DFT results

At the MEAM (force field) level, the (0001) surface plane of hcp Li [P6₃/mmc, #194] (t_film = 20.0 Å) shows a surface energy of 0.4 J/m².
According to SevenNet-l3i5 (machine-learned potential), the (112̄0) surface plane of TiS [P6̄m2, #187] (t_film = 6.5 Å) has a surface energy of 1.4 J/m².
At the MACE-MPA-0 (machine-learned potential) level, the (001) surface of beta-MoB [Cmcm] (6.1 Å film) shows a surface energy of 3.2 J/m².
At the r2SCAN level, the (112̄0) surface plane of HgSiN₂ [P3m1, #156] (t_film = 6.3 Å) (remark: doubtful: it includes the strain energy of another functional's geometry) shows a surface energy of -0.1 J/m².
At the PBEsol level, the (001) surface of rock-salt InN [Fm-3m] (9.3 Å film) shows a surface energy of 0.9 J/m².
At the PET-OMat-S (machine-learned potential) level, the (010) surface plane of AuGa [Pnma, #62] (t_film = 7.5 Å) shows a surface energy of 0.7 J/m².
According to MACE-MPA-0 (machine-learned potential), the (110) surface plane of WMoGeSi₃ [P4mm, #99] (t_film = 9.1 Å) has a surface energy of 1.8 J/m².
At the PBEsol level, the (112̄0) surface plane of ordered Ta₀.₅Nb₀.₅C [P6̄m2, #187] (t_film = 9.1 Å) shows a surface energy of 2.8 J/m².
At the SevenNet-0 (machine-learned potential) level, the (100) surface plane of ordered Ga₀.₄Al₀.₆As [Imm2, #44] (t_film = 8.1 Å) shows a surface energy of 0.6 J/m².
According to PBE, the (100) surface plane of ordered GaP₀.₈Sb₀.₂ [Imm2, #44] (t_film = 4.0 Å) has a surface energy of 0.5 J/m².
At the PET-OMAD-S+D3(BJ) (machine-learned potential) level, the (001) surface of Na3SbS4 [I-43m] (7.1 Å film) shows a surface energy of 0.5 J/m².
According to PBEsol+D3(BJ), the (101̄0) surface plane of Mg₆S₃Te₂Se [P31m, #157] (t_film = 12.8 Å) (remark: doubtful: it includes the strain energy of another functional's geometry) has a surface energy of 0.5 J/m².
According to PBE+D2, the (0001) surface plane of 4H-Ag [P6₃/mmc, #194] (t_film = 4.7 Å) (remark: doubtful: it includes the strain energy of another functional's geometry) has a surface energy of 1.3 J/m². Experiment gives Ag (Fm-3m) a mean surface energy of 1.14 J/m² (crystal-vapour).
At the PET-OMAD-S (machine-learned potential) level, the (11-20) surface of Nb4C2PS [P-6m2] (6.6 Å film) shows a surface energy of 2.3 J/m².
According to PBE, the (001) surface plane of MoSi2-type Ti₂Zn [I4/mmm, #139] (t_film = 21.4 Å) (remark: doubtful: it includes the strain energy of another functional's geometry) has a surface energy of 2.3 J/m².
According to Stillinger-Weber (force field), the (11-20) surface of Cd4HgS5 [R3m] (8.4 Å film) has a surface energy of 0.9 J/m².